| Compound | Symmetry | System | Theory | Remark | Result |
|---|---|---|---|---|---|
| Ga2InTe2 | Cm | - | BEEF-vdW | - | density of states within about 0.4 eV of the Fermi level 0.370 states/eV per atom |
| AuPt3Mg4Sb4 | P-43m | - | DFT-PBEsol | doubtful | density of states within about 0.4 eV of the Fermi level 0.303 states/eV per atom; energy of mixing from MgPtSb and MgAuSb in the F-43m structure -24.30 meV/atom |
| ZnCu2GeSe2STe | P1 | - | GAM | - | density of states within about 0.4 eV of the Fermi level 0.146 states/eV per atom; energy of mixing from Cu2ZnGeS3Te and Cu2ZnGeSe3Te in the Cm structure 4.554 meV/atom |
| AlHgZn | P4/nmm | - | DFT (LDA) | doubtful | density of states within about 0.4 eV of the Fermi level 0.315 states/eV per atom |
| Sn3AuBa | I4mm | - | DFT (r2SCAN) | - | density of states within about 0.4 eV of the Fermi level 0.269 states/eV per atom |
| L10 IrMn | P4/mmm | +1.5% uniaxial strain along [001] | DFT-PBEsol | - | density of states within about 0.4 eV of the Fermi level 1.000 states/eV per atom; highest zone-centre vibration of the computed cell 283.7 cm⁻¹; largest spin moment on one atom 2.001 μB; energy relative to the unstrained cell 3.041 meV/atom; uniaxial stress, positive in tension 4.989 GPa |
| CuZr4Mg | P4/mmm | - | DFT (r2SCAN) | - | density of states within about 0.4 eV of the Fermi level 0.776 states/eV per atom |
| Ir5Fe | Cmmm | +2.4% uniaxial strain along [100] | DFT-PBEsol | - | density of states within about 0.4 eV of the Fermi level 1.078 states/eV per atom; highest zone-centre vibration of the computed cell 220.8 cm⁻¹; largest spin moment on one atom 2.228 μB; energy relative to the unstrained cell 9.492 meV/atom; uniaxial stress, positive in tension 9.304 GPa |
| CuZn2Au3Ni6 | C2/m | - | vdW-DF-cx | - | density of states within about 0.4 eV of the Fermi level 1.228 states/eV per atom; spin polarisation near the Fermi level -10.22 %; largest spin moment on one atom 0.123 μB |
| nickel diselenide (NiSe2) | P-3m1 | - | r2SCAN+rVV10 | - | density of states within about 0.4 eV of the Fermi level 0.435 states/eV per atom |
| Lu2ScSn3O6 | C2/m | - | DFT-PBEsol | - | density of states within about 0.4 eV of the Fermi level 0.128 states/eV per atom; shear modulus (Hill average) 51.06 GPa; Young's modulus (Hill average) 133.9 GPa; highest zone-centre vibration of the computed cell 564.4 cm⁻¹; energy of mixing from ScSnO2 and LuSnO2 in the R-3m structure 2.942 meV/atom; Poisson's ratio (Hill average) 0.311 |
| Zr4W | P-1 | - | rev-vdW-DF2 | - | density of states within about 0.4 eV of the Fermi level 1.260 states/eV per atom |
| Ba3InN | Pm-3m | - | DFT (r2SCAN) | - | density of states within about 0.4 eV of the Fermi level 1.233 states/eV per atom; highest zone-centre vibration of the computed cell 284.6 cm⁻¹ |
| InAg2 | C2/c | - | r2SCAN+rVV10 | - | density of states within about 0.4 eV of the Fermi level 0.266 states/eV per atom |
| B8 aluminum arsenide | - | - | rSCAN | doubtful | density of states within about 0.4 eV of the Fermi level 0.221 states/eV per atom |
| Ti6CN5 | P-31m | - | DFT (r2SCAN) | - | density of states within about 0.4 eV of the Fermi level 0.326 states/eV per atom |